the reactant complex (RC) for the ligand-exchange reaction RhCl3 + SiH(CH3)3 → RhHCl2 + SiCl(CH3)3 in the gas phase (S = 0) was studied in ωB97X-D3(BJ), where its Rh-Cl distance (bond that the reaction breaks) equals 2.29 Å, its Rh-Cl Mayer bond order (bond that the reaction breaks) equals 0.90, its Si-H distance (bond that the reaction breaks) equals 1.84 Å, its Si-H Mayer bond order (bond that the reaction breaks) equals 0.27, its Rh-H distance (bond that the reaction forms) equals 1.53 Å and its Rh-H Mayer bond order (bond that the reaction forms) equals 0.65.
Within LC-ωPBE-D3(BJ)/SMD//B3LYP-D4, aqueous Al-O scission with H3PO4 as the etching species (Al(OH)F(H2O)-OAl(OH)2(H2O) cluster for Al2O3) (plus 3 explicit H2O, etchant conc. 1 M, route beginning with attachment of the incoming group to the metal) (remark: this method missed its lab check; the metal has fewer neighbors than in many solids, so may react far more easily than its film; the metal may hold too few waters; ωB97M-V's barriers on metals are below measured ones; forms with a further bridge, which can be much lower, were left out) is found to have a Gibbs energy barrier at 25 °C (largest rise from the reactants or any minimum reached first) of 60.4 kJ/mol and a log10 of the Eyring rate per bond in s⁻¹ (25 °C, 1 mol/L of etchant) of 2.2.